First-principles data

Crystal & Symmetry & System & Method & Remark & Result \\
\hline
4H-SiC & P63mc & Pd on Si's site, 4H polytype, charge 0, spin 1, on the hexagonal site of Si, about Cs symmetry, nucleus: C with 3 Si at 1.85 Å and 1 Pd at 2.08 Å, 2.08 Å from the atom with the most spin & HSE06 hybrid DFT & the ground state is unsure & A(¹³C) principal value (smallest in magnitude) 8.18 MHz; A(¹³C) principal value (second largest in magnitude) 11.5 MHz; principal ¹³C hyperfine coupling constant of largest magnitude 54.1 MHz; core spin-polarisation contribution to the ¹³C Fermi contact term -18.1 MHz \\
gaseous B(SMe)3 & - & name: tris(methanethiolato)borane & binary-encounter-Bethe (BEB) theory on G0W0 levels//ωB97X-D3(BJ) & this method missed its lab check & peak total electron-impact ionisation cross-section 23.7 Å² \\
cubic In$_{2}$O$_{3}$ & - & substitutional Se on the O site, μ$_{tot}$(q = +2) = 0 μB, μ$_{tot}$(q = +1) = 1 μB & r2SCAN + one-dimensional multiphonon theory with HSE06 coupling & one charge is never the lowest (negative U); from an extrapolated curve; other routes probably dominate; such values missed their lab check badly, and real capture can be far faster & electron capture cross section by direct multiphonon emission at room temperature for the defect in charge state +2 1.2e-18 cm² \\
diamond(100)-(2×1), with one H on each dimer atom & - & etch step F2(g) → 2 F (near the surface, with no covalent bond to it), with none of the surface's bonds parted, where those two aren't free atoms, but lie 1.9 Å apart as the molecule's anion (the first reaction of F2 near the C-C dimer bond of (*C)2(*CH)CH), 1.01 nm² cell & RPBE//r2SCAN+rVV10 & not checked against measurements; the gas has taken charge in one state, which semilocal DFT tends to put too low & product energy with respect to the separated reactants -0.18 eV \\
IrAl & Pm-3m & Cr migration by the vacancy mechanism, on Al's site, paired with a vacancy of Al & r2SCAN meta-GGA & not checked against measurements; the ideal crystal is unstable in this method & solute–vacancy binding energy (positive = attractive) -0.08 eV \\
reaction Hf(CH3O)(MeCp)2(CH3)* → Hf(MeCp)2(CH3)* + CH3O* on Hf/N-terminated HfN(100) & - & - & optB88-vdW//rev-vdW-DF2 & this method puts whole depositions too far uphill & reaction energy E$_{rxn}$, non-interacting separate adsorbates 0.26 eV \\
α-quartz GeO$_{2}$ & - & pair made of substitutional Al on the Ge site and substitutional F on the O site, charge +1, spin 1/2, about C1 symmetry, nucleus: Al with 3 O at 1.68 to 1.82 Å and 1 F at 1.77 Å, part of the defect, 1.82 Å from the atom with the most spin & r2SCAN on HSE06 geometries & HSE06, which gave the structure, may spread the hole too far; the isotropic part lacks core polarization & ²⁷Al isotropic hyperfine coupling constant -31.7 MHz; axial part b of the aluminum-27 hyperfine interaction (A∥ = A$_{iso}$ + 2b) 0.64 MHz \\
16-formula-unit anatase TiO$_{2}$ cell containing 1 substitutional B_Ti and 1 interstitial H_i & - & most stable configuration found, fully relaxed cell, P1 symmetry, ideal anatase axes with a ≤ b & DFT-LDA & not checked against measurements; includes local shifts around the defects & mean Ti polar displacement along the a axis 0.006 Å; average b-axis polar displacement of titanium atoms 0.010 Å; polar displacement parallel to c averaged over titanium sites 0.009 Å; ionic polarisation (point-charge model, formal valences) 13.4 μC/cm² \\
transition state of the gas-phase protolysis MnCp2 + CH3OH → Mn(CH3O)Cp + CpH & - & sextet path & ωB97X-D3(BJ) & - & bond-breaking Mn···C distance 2.52 Å; Mn-C Mayer bond order (breaking bond) 0.61; bond-breaking H···O distance 1.37 Å; H-O Mayer bond order (breaking bond) 0.28; Mn···O separation in the nascent bond 1.98 Å; MBO(Mn···O) for the bond being formed 0.52 \\
hydroxylated α-Al2O3(0001), with 15.3 bridging OH per nm² & - & band of the Al-O stretch of OH bonded to two Al (2 modes per cell) at the reacting site after the step O-SiMe3* + ZnEt2 → O-ZnEt* + SiMe3Et (earlier: SiMe3(NMe2) binds at O-H and loses NMe2 as HNMe2), 1.4 nm² cell & rev-vdW-DF2 & such values missed their lab check in r2SCAN+rVV10; the product may have lower forms; less sure, as it couples to atoms that were held & intensity-weighted centroid of the harmonic frequencies 646 1/cm \\
gas-phase reaction NiI2 + H2 → NiHI + HI & - & - & CCSD(T)//PBE0-D3(BJ) & not checked against measurements; the saddle lies below the separated products; the program warned about an electronic state; a large T1 diagnostic; oxidative addition wasn't searched & ΔH‡ (298 K), one step, relative to separated reactants 131.0 kJ mol⁻¹ \\
Nb4N3 & I4/mmm & B migration by the interstitial mechanism, on the way B takes a site of N and pushes that atom out, at the highest saddle for diffusion within the (001) plane, B next to 6 Nb, host N displaced off the lattice sites & r2SCAN meta-GGA & - & QTAIM atomic charge q(B) -1.10 e; V$_{Bader}$(B) 10.2 Å^3 \\
β-Si3N4(0001) with 6.0 NH2 and 6.0 NH per nm² & - & etch step (*N)2(*NH)SiBr + HF(g) + H2O(g) → (*N)2(*NH)SiF + HBr(g) + H2O(g) (HF replacing Br, with H2O as the proton's relay), 1.50 nm² cell & r2SCAN+rVV10 & a proton is already shared or passed in the adsorbed state & change in zero-point energy on co-adsorption of the two molecules before they react 0.17 eV \\
SiH$_{2}$Cl$_{2}$ adsorbed on a silicon-terminated Mo$_{3}$Si(110) slab precovered with 7.4 bromine atoms per nm² & - & lateral cell area: 1.35 nm² & RPBE//rev-vdW-DF2 & the same calculation in rev-vdW-DF2 missed its lab check on clean surfaces; an adsorbed state may be short-lived; it binds differently on the clean surface & change in adsorption energy relative to the clean surface (positive = weaker binding) 1.04 eV \\
bare Ru(0001) & - & band of the W-F stretch of F bonded to Ru and W (the higher in wavenumber of 2 such; one mode per cell) at the reacting site after the step WF6 → WF5* + F*, 1.0 nm² cell & rev-vdW-DF2 & such values missed their lab check in r2SCAN+rVV10; the product may have lower forms & harmonic frequency 419 1/cm \\
cristobalite-like GeSe$_{2}$ & I$\bar{4}$2d & Mn interstitial defect, at the chemical-potential limit giving the lowest formation energy, Δμ(Mn) = -1.57 eV (elemental reference) & r2SCAN+rVV10 with HSE06 band edges & a lower state may be missing; not checked against measurements & formation energy with the Fermi level at midgap 1.41 eV \\
2×2 adatom structure of clean Si(111) & - & reaction Al(CH3)3(g) → Al(CH3)2* + CH3* (dissociative adsorption; Al(CH3)2 goes to the Si rest atom and CH3 to the Si adatom) at an adatom and the nearest rest atom (bare Si and bare Si), lateral cell area of 1.54 nm² & RPBE//r2SCAN+rVV10 & r2SCAN+rVV10 missed its lab check on barriers & E$_{a}$ from the adsorbed state 0.21 eV; relative energy of the transition state (zero = separated reactants) -0.09 eV; reverse barrier 1.38 eV \\
the aqueous cleavage of the B-O bond of B(OH)F-OSi(OH)3 (a cluster model of borosilicate glass) by HO2⁻ (keeping its O-O bond) & - & 3 further explicit waters, etchant at 1 mol/L, associative path & r2SCAN-D4/SMD//B3LYP-D4 & this method missed its lab check & Gibbs free energy barrier at 25 °C (largest rise from the reactants or any preceding minimum) 77.8 kJ mol⁻¹; base-10 logarithm of the per-bond Eyring rate in s⁻¹ at 25 °C and an etchant concentration of 1 mol L⁻¹ -0.8 \\
hexagonal GaN & - & pair made of substitutional In on the Ga site and a F interstitial defect, charge -1, Cs symmetry, local vibrational mode: the 2nd highest of 7 found about its light atoms, mostly of atoms other than the defect's F & PBEsol at r2SCAN's lattice & further local modes may be missing & harmonic vibrational frequency 798 1/cm \\
hydroxyl-terminated MgO(111) with 13.1 bridging OH groups per square nanometer & - & Cl atom (bonded to Si; accepting 2 H bonds from O; Cl-Si 2.39 Å) of intact adsorbed SiH2Cl2, at a coverage of 1.09/nm² & HSE06 ΔSCF on r2SCAN+rVV10 geometries & its lab check passed, but had no case like this; at best metastable, as a reacted form is lower; a bond of the surface opens & Cl 2p3/2 core-level binding energy (CLBE, from the surface's pre-adsorption vacuum level, aligned to one measured peak) 200.95 eV \\
amorphous Si2N2O with 1.7 NH2, 3.4 OH and 3.4 NH per nm² & - & etch step (*N)(*O)2Si(NH2) + HF(g) → (*O)2SiF(NH2) + *NH (HF breaking the Si-N back bond), at the Si that starts bonded to O at 1.63, O at 1.64, N at 1.71 and N at 1.72 Å, whose 1.72 Å bond breaks, 1.18 nm² cell & HSE06-D3(BJ)//r2SCAN+rVV10 & its edge-sharing tetrahedra may be unusually reactive; one patch of a glass that a learned potential made; one site of one small amorphous model; the surface is metastable, as it has a lower form & theoretical E$_{gap}$ (thin slab, incl. surface states, products adsorbed) 5.14 eV \\
bare Au(111) & - & adsorbed product of the step SiH4 → SiH3* + H*, coverage 0.86 per nm² & r2SCAN on r2SCAN+rVV10 geometries & the real surface's full reconstruction is left out; the product may have lower forms & adsorbate-modified work function 5.14 eV \\
B4 ZnO & - & substitutional Os on the Zn site, charge +3, spin 1/2, about Cs symmetry, nucleus: O with 3 Zn at 1.97 to 2.00 Å and 1 Os at 2.07 Å, 2.07 Å from the atom with the most spin & r2SCAN on HSE06 geometries & - & quadrupolar coupling constant χ of oxygen-17 -2.15 MHz; net unpaired spin inside the atomic Voronoi polyhedron 0.018 electrons \\
In interstitial near the amorphous Al$_{2}$O$_{3}$/amorphous InGaZn$_{4}$O$_{7}$ interface & - & 1.6 Å into amorphous InGaZn$_{4}$O$_{7}$ from interface 2, bonded to 5 O at charge +3 and to 4 O + 1 Zn at charge +1 & HSE06 hybrid DFT & one site in one model; one charge is only metastable; the glass itself may hold the carrier; includes a wider rearrangement of the stack; the defect moves or rebonds away from this site; not converged with the cell's size; its depth differs with its charge; this method missed its lab check & thermodynamic charge-state transition energy (+3/+1) measured from the valence band top of amorphous Al$_{2}$O$_{3}$ 2.70 eV; trap depth below the conduction band of amorphous Al$_{2}$O$_{3}$, +3/+1 transition 2.74 eV \\